formula & symmetry & system & theory & remark & result \\
\hline
an O vacancy near the interface of amorphous Al2O3 on amorphous In3GaZn2O8 & - & 5.4 Å into the amorphous In3GaZn2O8 from interface 1, at a site bonded to 3 In + 1 Zn & HSE & one site in one model; a charge may be bound only by the small cell & net spin polarization N↑ − N↓ in charge state +1 1 Bohr magnetons; shortest distance between neighboring atoms across the vacancy, In-Zn, charge state +1 3.22 Å; Hirshfeld spin population of the most spin-polarized atom, In, charge state +1 0.10 Bohr magnetons \\
glassy HfAl2O5 & - & reaction Al-O + NH3 → Al-NH2 + H-O of one molecule with one Al-O bond, breaking one 1.8 Å bond, chosen for its low saddle-point energy, between an attacked Al with 4 O ligands and a leaving O linking 3 Al at 120° and 131° to the bond & r2SCAN on r2SCAN+rVV10 geometries & the same calculation in r2SCAN+rVV10 missed its lab check on reaction energies; a learned potential made the glass; other bonds change too; the search is unsure in glasses with a metal; includes a lasting rearrangement of the glass & reaction energy relative to the gas-phase molecule and the pristine glass (negative = exothermic) 0.20 eV \\
AlMe2Cl adsorbed on bare amorphous HfO2 & - & 0.84 intact molecules per nm² & HSE06-D3//r2SCAN+rVV10 & not checked against measurements; one small patch, and a learned potential made the glass; counts from the monomer, though the vapour can be largely dimers & binding energy to the surface (negative if bound) -3.41 eV \\
gas-phase reaction Te(OSiMe3)2 → Te(OSiMe3) + OSiMe3 & - & - & a collision-limit estimate on PBE0-D3(BJ) & not checked against measurements & log10 k_∞ (s⁻¹), upper bound, 200 °C -11.2; log10 k_∞ (s⁻¹), upper bound, 300 °C -5.7; log10 k_∞ (s⁻¹), upper bound, 400 °C -1.8 \\
Ti-site co-substituted SrTiO3 perovskite (1 Zn + 2 Nb, 4-f.u. cell) & - & most stable configuration found, fully relaxed, P1 symmetry, pseudocubic a ≤ b ≤ c & r2SCAN+rVV10 & this method missed its lab check; the cell is polar, so this may be a frozen ferroelectric's response; omits the quantum motion that keeps real SrTiO3 non-polar & soft-mode frequency (E ∥ a) 39 1/cm; ω_soft (E ∥ b) 56 1/cm; soft-mode frequency along the c axis 187 1/cm; proportion of the ionic dielectric response along a arising from the soft phonon 0.20; ratio of the soft-mode dielectric strength to the ionic permittivity along b 0.16; soft-mode dielectric strength normalised to the sum over all polar phonons (E ∥ c) 0.32 \\
hydroxylated α-Al2O3(0001), with 15.3 bridging OH per nm² & - & reaction O-H* + HfI4 → O-HfI3* + HI (first ligand exchange), 1.37 nm² cell & RPBE//r2SCAN+rVV10 & r2SCAN+rVV10 missed its lab check on barriers; a lower path may exist & apparent activation energy (TS relative to the separated reactants) 0.90 eV; E_a,rev (from adsorbed products) 1.07 eV \\
the aqueous cleavage of the Si-N bond of Si(NH2)2F-NH2 (a cluster model of silicon nitride) by water (helped by H3PO4) & - & 3 further explicit waters, etchant at 1 mol/L, associative path & ωB97M-V/SMD//B3LYP-D4 & this method missed its lab check & G(TS3, 2 H transfers) − ΣG(isolated reactants) at 25 °C -29.8 kJ/mol; Gibbs free energy change from the separated reactants to the fourth intermediate (an adduct) at 25 °C -40.6 kJ/mol; Gibbs energy of the fourth transition state relative to the separated reactants (Si-O forms and H transfer, 25 °C) -20.3 kJ/mol; G_rel of the 5th intermediate (adduct, T = 25 °C, referenced to separated reactants) -104.6 kJ/mol; relative Gibbs energy of transition state 5 (Si–N scission, 25 °C, separated reactants = 0) -64.8 kJ/mol; ΔG_PC relative to isolated reactants (T = 25 °C) -103.4 kJ/mol \\
polar Pca2₁ Hf0.5Zr0.5O2 containing La on 18.8% of cation sites together with compensating O-site vacancies on 4.69% of O sites & - & σ = 0, single SQS configuration, Hf13Zr13La6O61 & LDA & not checked against measurements; the polar phase is strongly distorted & a lattice parameter 5.235 Å; b 5.093 Å; cell parameter c 5.150 Å \\
amorphous Al2O3 film on amorphous SiO2 & - & Si atom (bonded to 4 O at 1.59 to 1.65 Å; 1.9 Å into the amorphous SiO2 from the interface) in a stack & PBEsol ΔSCF on HSE06 geometries & atoms' shifts narrowly missed their lab check; one small model of the interface; the frozen core made Si's shifts 12% too large in test molecules & Si 2p core-electron binding energy shift (ΔCEBE), with the a-SiO2 interior average set to zero -0.24 eV; Si 2p binding-energy shift in the initial-state approximation, referenced to the mean line inside the amorphous SiO2 layer -0.10 eV; final-state contribution to the Si 2p core-level shift relative to the mean line inside the amorphous SiO2 -0.14 eV \\
gaseous OsI & - & name: osmium monoiodide & CCSD(T)//ωB97X-D3(BJ) & not checked against measurements; includes a large, rough spin-orbit shift; not a one-electron transition, so may not be a spectrum's first strong band & VIE 8.07 eV \\
F⁻-induced Si–Ge bond scission in the SiGe model cluster Si(GeH3)2F-GeH3 in water & - & explicit solvation by 3 further H2O, 1 mol dm⁻³ etchant, by an associative mechanism & ωB97M-V/C-PCM//B3LYP-D4 & this method missed its lab check; no saddle was found, so a constrained structure stands in for it; in ωB97M-V/SMD it lies below a neighboring minimum, so is no barrier from that side & G_rel of the 1st TS (forming Si–F bond, 25 °C, zero at separated reactants) 40.8 kJ/mol; Gibbs free energy of TS3 (Si-O bond formation) relative to the separated reactants at 25 °C 38.7 kJ/mol \\
reaction Al(EtCp)I* → Al(EtCp)* + I* on Al/Ir-terminated IrAl(110) & - & - & rev-vdW-DF2 & this method missed its lab check; the barrier may be far too high, as the path may not begin at the reactant's lowest pose; no saddle, as the path falls straight to the products & maximum energy along the proposed reaction path, relative to the adsorbed reactant 0.55 eV \\
N adlayer on the Mo(111) surface & - & supercell area of 1.2 nm² & r2SCAN+rVV10//rev-vdW-DF2 & - & average formation energy per adsorbate with respect to N2 gas, 0.8 adsorbates/nm² -1.66 eV; average formation energy per adsorbate with respect to N2 gas, 5.8 adsorbates/nm² -1.69 eV \\
amorphous In-Ga-Zn oxide (In:Ga:Zn = 3:1:1) & - & Zn atom (bonded to 4 O at 1.92 to 2.10 Å), defect-free, quenched sample 1 & LAK on r2SCAN geometries & such values missed their lab check; a learned potential made the glass & zinc-67 quadrupolar coupling C_Q 29.6 MHz \\
HfOs2 & P63/mmc & r2SCAN structure & HSE06 + Boltzmann transport with a constant relaxation time & the same calculation in r2SCAN missed its lab check on Hall coefficients for a constant mean free path & ordinary R_H at 295 K (H ∥ a, low-field limit, negative if electron-like) 3.42 ×10⁻¹⁰ m³/C; R_H (ordinary, B → 0, B ∥ c, T = 295 K, negative if electron-like) -7.47 ×10⁻¹⁰ m³/C; direction-averaged ordinary low-field Hall coefficient R_H at 295 K (negative for electrons) -0.211 ×10⁻¹⁰ m³/C \\
reaction SiClCH3* → SiCH3* + Cl* on Si-terminated ZrSi2(021) (axes c < a < b) & - & - & optB88-vdW//rev-vdW-DF2 & not checked against measurements & reaction energy at infinite separation of the adsorbed species -0.65 eV \\